DFT results

At the r2SCAN with HSE06's shift level, a-Ge–Si–Te–Se (24 at.% Ge, 10 at.% Si, 25 at.% Te and 41 at.% Se) (remark: a learned potential made the glass) shows a n at 1550 nm of 2.969.
According to r2SCAN with HSE06's shift, amorphous La54Zr46 oxide (remark: a learned potential made the glass) has a theoretical optical band gap (Tauc) of 5.19 eV and a n at 633 nm of 2.108.
According to a learned potential, amorphous Ge19Se81 has a density (d) of 3.993 g/cm3, a number density of atoms of 30.93 atoms/nm³ and a ⟨r⟩ of 2.383.
At the r2SCAN+rVV10 level, a-SiPAlBOx (Si:P:Al:B = 51:23:21:5) (remark: a learned potential made the glass) shows a mass per unit volume of 2.324 g/cm3, a Young's modulus (Y) of 66.7 GPa, an average cation coordination number of 4.03, an average nearest-neighbor bond length of 1.627 Å and an E_form of -2.81 eV per atom.
At the r2SCAN+rVV10 level, a-Zn-In-Sn-O (cation ratio Zn:In:Sn = 50:40:10) (remark: a learned potential made the glass) shows a mass per unit volume of 6.284 g/cm3, a Young's modulus (Y) of 98.7 GPa, an average cation coordination number of 4.92, an average nearest-neighbor bond length of 2.073 Å and an E_form of -1.67 eV per atom.
At the r2SCAN+rVV10 level, a-SiZnCaPOx (Si:Zn:Ca:P = 52:22:16:10) (remark: a learned potential made the glass) shows a mass per unit volume of 3.002 g/cm3, a Young's modulus (Y) of 66.2 GPa, an average cation coordination number of 4.36, an average nearest-neighbor bond length of 1.858 Å and an E_form of -2.76 eV per atom.
According to r2SCAN with HSE06's shift, amorphous zirconium germanium tellurium oxide (Zr0.9Ge0.05Te0.05O2) (remark: a learned potential made the glass) has a theoretical optical band gap (Tauc) of 4.75 eV and a n at 633 nm of 2.157.
According to r2SCAN+rVV10, a-TaTiTeOx (Ta:Ti:Te = 50:20:30) (remark: a learned potential made the glass) has a mass per unit volume of 6.332 g/cm3, a Young's modulus (Y) of 78.5 GPa, an average cation coordination number of 5.20, an average nearest-neighbor bond length of 1.955 Å and an E_form of -2.54 eV per atom.